formula  symmetry  case  method  result
In8Te2Se3S3  -  neutral Te vacancy (site 2 of 2) in a sheet, 32-atom cell  r2SCAN  height between the outermost atoms 5.576 Å; mean outward shift of the defect site's first shell of neighbours -0.322 Å; largest shift of a host atom 0.525 Å
In2S2Se  -  sheet  r2SCAN  electron affinity 5.82 eV
orthorhombic ordered Zr0.5Ti2.5Sn  Pmm2  -  PET-OMAD-S (machine-learned potential)  shear modulus (Hill average) 44.73 GPa; Young's modulus (Hill average) 118.6 GPa; highest zone-centre vibration of the computed cell 251.1 cm⁻¹; energy of mixing from Ti3Sn and Zr3Sn in the Pmmn structure 27.90 meV/atom; Poisson's ratio (Hill average) 0.326; longitudinal speed of sound in a polycrystal 5.163 km/s
tetragonal AsLa2Te  P4/mmm  (110) surface plane, 6.3 Å thick  HSE06  calculated band gap 0.00 eV